Compound	System	Theory	Remark	Shortest bond from adsorbate Ru to surface Cu [Å]	Shortest bond from adsorbate C to surface Cu [Å]	Shortest bond from adsorbate O to surface Cu [Å]	Shortest bond from adsorbate C to surface O [Å]	Largest-magnitude change in Ru-C bond length on adsorption (signed) [Å]	Largest-magnitude change in C-O bond length on adsorption (signed) [Å]
tricarbonyl(1,3-cyclohexadiene)ruthenium adsorbed on bare Cu2O(111)	adsorbed as the whole molecule, 0.81 per square nanometre	r²SCAN+rVV10	a bond of the surface opens	2.69	1.98	1.85	1.32	0.279	0.143